Calculated properties

Task: estimate the TM result for an Ag atom occupying a Zn lattice site in NaRbS2Zn in No. 15 (1 in 6).
Answer: net spin moment of the cell 1.003 μB and largest spin moment on one atom 0.200 μB

Q: What does DFT (PBEsol) give for the (110) surface of Nb5Mo3 in P4/mmm (4.5 Å film)?
A: The density of states within about 0.2 eV of the Fermi level is 1.441 states/eV per atom.